Simulation summary

amorphous SiO2 with a surface F coverage of 4.1 nm⁻², etch step (*O)2SiF2 + CF2(g) → (*O)SiF2-CF2-*O (CF2 inserting into the Si-O back bond; once the site has reacted with 1 HF), at a site with one Si that starts bonded to F at 1.56, F at 1.57, O at 1.60 and O at 1.60 Å, whose 1.60 Å bond breaks, 1.45 nm² cell; r2SCAN+rVV10 (remark: one patch of a glass that a learned potential made; one site of one small amorphous model; the surface is metastable, as it has a lower form; so low a frequency is only rough); lower bound on the wavenumber of the unstable (imaginary) mode at the TS 193 cm-1
B interstitial at the (110) twin boundary in MnP-type NiSi, one solute atom per 0.68 nm²; RPBE (remark: not checked against measurements); minimum segregation energy over all sites, referenced to an interstitial site in bulk NiSi (negative = attractive) -0.42 eV
transfer of one H atom from adsorbed Cp to the Si-terminated Mo5Si3(110) surface to leave adsorbed cyclo[CCHCHCHCH]; optB88-vdW//rev-vdW-DF2 (remark: the same calculation in rev-vdW-DF2 missed its lab check); forward activation barrier from the adsorbed reactant 0.78 eV
amorphous indium gallium oxide with an atomic In:Ga ratio of 3:1, O atom (bonded to 1 In and 2 Ga; to 2 Ga without the defect; 3.70 Å from the defect) at interstitial H (charge +1; as a hydroxyl; nearest metals Ga at 2.2 Å, In at 2.6 Å, In at 3.0 Å, Ga at 3.1 Å and In at 3.2 Å); HSE06 on r2SCAN geometries (remark: such values missed their lab check; a learned potential made the glass); ¹⁷O quadrupole coupling constant (C_Q) 4.70 MHz
hydroxylated bixbyite In2O3(111) surface with 3.4 bridging OH groups per nm², N atom (in C4H13N2Si; bonded to 2 C and Si, and to In of the surface) of the adsorbed product of the step O-H* + SiH(NMe2)3 → O-SiH(NMe2)2* + HNMe2, coverage 0.56 per nm²; r2SCAN ΔSCF on r2SCAN+rVV10 geometries (remark: not checked against measurements; the product may have lower forms); shift in nitrogen 1s binding energy from that of nitrogen bonded to 2 C and Si in tris(dimethylamino)silane vapour -0.30 eV; initial-state contribution to ΔE_B(N 1s), referenced to the N site with one Si and 2 C neighbors in HSi[N(CH3)2]3(g) 1.15 eV; ΔE_FS, final-state part of the N 1s CLS referenced to N bound to 2 C and Si in gaseous HSi(NMe2)3 -1.45 eV
combined attack of HF and H3O⁺ on a Ge(OGeH3)(OH)2-OGeH3 cluster representing GeO2 with Ge–O bond rupture in aqueous medium, 3 further explicit waters, etchant at 1 mol/L, its parts already together, associative path; ωB97M-V/SMD//B3LYP-D4 (remark: this method missed its lab check); relative electronic energy of the pre-reactive complex (separated reactants set to zero) -61.5 kJ mol⁻¹; electronic energy of the first transition state (Ge–F bond formation with hydrogen transfer) with respect to the isolated reactants -40.6 kJ mol⁻¹; electronic energy ΔE of the first intermediate (an adduct) with the separated reactants as zero -81.1 kJ mol⁻¹; E_elec rel. to isolated reactants (2nd intermediate, adduct) -83.7 kJ mol⁻¹; electronic energy of the second saddle point (Ge-O breaking) relative to the separated-reactant asymptote -61.9 kJ mol⁻¹; product complex (PC) electronic energy relative to infinitely separated reactants -62.1 kJ mol⁻¹
Pca2₁ Hf0.5Zr0.5O2 with 3.12% Sr on cation sites, compensated by vacancies on 1.56% of O sites, (001) film at -3% biaxial strain, one quasi-random Zr16Hf15SrO63 cell, uniform polarization reversal with oxygen crossing the cation planes, through Pbcm; r²SCAN (remark: not checked against measurements); ferroelectric switching barrier 119.1 meV per formula unit; energy of the polarization-reversed state with respect to the starting state, for a fixed dopant arrangement 0.7 meV per formula unit; spontaneous polarization P_s (half the switched charge along c) 63.8 μC/cm2
amorphous In-Zn oxide (In:Zn = 1:2), O atom (bonded to 4 Zn; 2.65 Å from the defect) at an O vacancy (charge +2; the missing O was bonded to 2 In and 2 Zn; nearest metals In at 2.4 Å, In at 2.4 Å, Zn at 2.5 Å, Zn at 2.5 Å and Zn at 2.8 Å); r²SCAN (remark: such values missed their lab check; a learned potential made the glass; includes a lasting rearrangement of the glass); ¹⁷O quadrupole coupling constant (C_Q) -1.43 MHz; η (EFG) 0.76